an unsupported 6-cation-layer HfO2 (001) slab cleaved from the tetragonal P42/nmc phase (2 adsorbed HF per face per 25 Å² surface unit cell, indices based on a 3.6 × 3.6 × 5.2 Å unit cell) was studied in r2SCAN+rVV10 (remark: not checked against measurements; it may have no barrier to the lower form; only metastable), where its vertical distance from cation layer 1 to cation layer 2, counted from the surface and averaged over the upper and lower faces equals 2.763 Å, its vertical distance from cation layer 2 to cation layer 3, counted from the surface and averaged over the upper and lower faces equals 2.537 Å and its vertical distance from cation layer 3 to cation layer 4, counted from the surface and averaged over the upper and lower faces equals 2.541 Å.
Within r2SCAN+rVV10, an M-phase (P21/c) ZrO2 (011) film with 8 layers of metal ions and vacuum on both sides (HF adsorbed on both faces, 1 per 38 Å² on each) (remark: not checked against measurements) is found to have a vertical distance from cation layer 1 to cation layer 2, counted from the surface and averaged over the upper and lower faces of 1.427 Å, a vertical distance from cation layer 2 to cation layer 3, counted from the surface and averaged over the upper and lower faces of 2.207 Å, a vertical distance from cation layer 3 to cation layer 4, counted from the surface and averaged over the upper and lower faces of 1.533 Å and a vertical distance from cation layer 4 to cation layer 5, counted from the surface and averaged over the upper and lower faces of 2.166 Å.
Within r2SCAN+rVV10, a free-standing (100) film of 6 cation layers cut from polar orthorhombic (Pca21) Hf0.5Zr0.5O2 (polar axis c, Hf and Zr in alternate planes, 1×2 cell, bare) (remark: not checked against measurements) is found to have an interplanar spacing of cation planes 1 and 2, indexed from the surface the polarization points toward of 2.652 Å, an interplanar spacing of cation planes 2 and 3, indexed from the surface the polarization points toward of 2.645 Å, an interplanar spacing of cation planes 3 and 4, indexed from the surface the polarization points toward of 2.638 Å, an interplanar spacing of cation planes 4 and 5, indexed from the surface the polarization points toward of 2.646 Å and an interplanar spacing of cation planes 5 and 6, indexed from the surface the polarization points toward of 2.664 Å.
a freestanding anatase (I41/amd) TiO2 (110) slab with 4 cation layers (clean surface) was studied in r2SCAN+rVV10 (remark: not checked against measurements), where its vertical distance from cation layer 1 to cation layer 2, counted from the surface and averaged over the upper and lower faces equals 0.654 Å and its vertical distance from cation layer 2 to cation layer 3, counted from the surface and averaged over the upper and lower faces equals 1.940 Å.
Within r2SCAN+rVV10, a free-standing (001) film of 6 cation layers cut from θ (C2/m) Al2O3 (indexed on a 11.8 × 2.9 × 5.6 Å cell, 2×1 cell, with 1 H2O taken up on each face per 34 Å² cell) (remark: not checked against measurements) is found to have a vertical distance from cation layer 1 to cation layer 2, counted from the surface and averaged over the upper and lower faces of 2.617 Å, a vertical distance from cation layer 2 to cation layer 3, counted from the surface and averaged over the upper and lower faces of 2.840 Å and a vertical distance from cation layer 3 to cation layer 4, counted from the surface and averaged over the upper and lower faces of 2.606 Å.
a freestanding (11-20)-oriented α-Ga2O3 (corundum structure, R-3c) film 4 cation layers thick (bare slab, Miller indices for a 5.0 × 5.0 × 13.4 Å cell) was studied in r2SCAN+rVV10 (remark: not checked against measurements; it may have no barrier to the lower form; only metastable), where its interplanar spacing of cation planes 1 and 2, indexed from the surface with the higher vacuum energy level equals 2.482 Å, its interplanar spacing of cation planes 2 and 3, indexed from the surface with the higher vacuum energy level equals 2.508 Å and its interplanar spacing of cation planes 3 and 4, indexed from the surface with the higher vacuum energy level equals 2.578 Å.